Simulation summary

| formula | space group | system | method | remark | principal ⁷³Ge hyperfine value (smallest in size) [MHz] | principal ⁷³Ge hyperfine value (middle in size) [MHz] | principal ⁷³Ge hyperfine value (largest in size) [MHz] |
|---|---|---|---|---|---|---|---|
| rutile GeO₂ | P4₂/mnm, No. 136 | point defect Va_Ge, charge -1, spin 1/2, about Cs symmetry, nucleus: Ge with 6 O at 1.85 to 1.93 Å, 2.7 Å from the atom with the most spin | HSE06 | the state is in doubt; the isotropic part lacks core polarization | 4.78 | 4.82 | 5.12 |
| diamond-cubic Ge | Fd-3m | vacancy of Ge next to interstitial F, at the measured lattice, charge -2, spin 1/2, about C1 symmetry, nucleus: Ge with 4 Ge at 2.46 to 2.52 Å, 2.52 Å from the atom with the most spin | HSE06 | probably depends on the cell's size; sensitive to the k-mesh; rough, as it's sensitive to the k-mesh; the isotropic part lacks core polarization | -19.1 | -20.0 | -27.8 |
| α-quartz SiO₂ | - | Ge_Si-Hᵢ complex, charge 0, spin 1/2, about C1 symmetry, nucleus: Ge with 3 O at 1.74 to 1.80 Å, part of the defect and with the most spin | HSE06 | this charge is never the stable one; the isotropic part lacks core polarization | -706 | -706 | -771 |
| zinc-blende Si₀.₅Ge₀.₅ | F4̄3m, No. 216 | P_Ge-Va_Si complex, an ordered alloy, charge -1, spin 1, about C3v symmetry, nucleus: Ge with 4 Si at 2.40 to 2.41 Å, 4.09 Å from the atom with the most spin, mean of 3 alike | HSE06 | the ground state is unsure; the isotropic part lacks core polarization | -3.28 | -3.39 | -5.60 |